Calculated properties

[HSE12s] AuTi10Sb5 (space group C2), neutral Sb vacancy (VSb) (next to 2 Au and 8 Ti), simulation box of 32 atoms: DOS near E_F (about ±0.4 eV) = 0.662 states/eV per atom
[r2SCAN+SOC] Sc3Bi2Se (space group C2/m), neutral Bi vacancy (site 3 of 3), 36-atom cell: DOS near E_F (about ±0.4 eV) = 0.508 states/eV per atom
[r2SCAN+rVV10] TcAg2I6 (space group R-3), Bi substitutional on Tc (BiTc), site fraction 1/4: DOS near E_F (about ±0.4 eV) = 0.791 states/eV per atom
[LDA] GePTe3 (space group P21/m): DOS near E_F (about ±0.4 eV) = 0.471 states/eV per atom
[r²SCAN] Zr2Co2Al (space group Immm), neutral Zr vacancy, 30-atom cell: DOS near E_F (about ±0.4 eV) = 0.812 states/eV per atom
[r²SCAN] V4AlC2 (space group Cmcm), B substituting for C, 1 in 12: DOS near E_F (about ±0.4 eV) = 0.586 states/eV per atom
[r²SCAN] Ag2SbTe2Se (space group Cm), neutral Se-on-Ag antisite defect (SeAg), simulation box of 36 atoms (remark: doubtful: the average over energy may be far from the value at the Fermi level itself, and can even change the other way): DOS near E_F (about ±0.4 eV) = 0.520 states/eV per atom
[GGA-PBEsol] ordered Hf0.5Zr0.5C (space group P3m1), Sc substitutional on Zr (ScZr) (site 2 of 3), site fraction 1/9: DOS near E_F (about ±0.4 eV) = 0.166 states/eV per atom
[r²SCAN] FeTiBa2O6 (space group Fm-3m), Mo substitutional on Ti (MoTi), site fraction 1/4: DOS near E_F (about ±0.4 eV) = 0.131 states/eV per atom, spin polarization near E_F = 88.14 %, total magnetic moment per cell = 18 μB, maximum atom-resolved spin moment = 3.806 μB
[LDA] V3Ti2C4 (space group C2/m), Ta substitutional on vanadium (Ta(V)) (6-fold site), site fraction 1/9: DOS near E_F (about ±0.4 eV) = 0.429 states/eV per atom
[optB86b-vdW] Co7Hf4Ge6 (space group Im-3m): DOS near E_F (about ±0.4 eV) = 0.539 states/eV per atom
[r²SCAN] Al5Mn2V (space group I4/mmm), neutral vanadium vacancy (Vac(V)), simulation box of 32 atoms (remark: doubtful): DOS near E_F (about ±0.4 eV) = 0.393 states/eV per atom, spin polarization near E_F = -16.14 %, total magnetic moment per cell = 20.67 μB, maximum atom-resolved spin moment = 2.936 μB
[mBEEF] ordered Y2Ge0.5Sn0.5Se (space group I-4m2), neutral Ge vacancy (VGe), simulation box of 32 atoms: DOS near E_F (about ±0.4 eV) = 0.253 states/eV per atom
[r²SCAN] Mg4CuSe5 (space group Immm): DOS near E_F (about ±0.4 eV) = 0.329 states/eV per atom
[N12] Al4W (space group Cm), Sn substitutional on W (SnW) (11-fold site), site fraction 1/6: DOS near E_F (about ±0.4 eV) = 0.287 states/eV per atom
[r²SCAN] VPt6Pd (space group P4/mmm), neutral O interstitial, 32-atom cell: DOS near E_F (about ±0.4 eV) = 0.990 states/eV per atom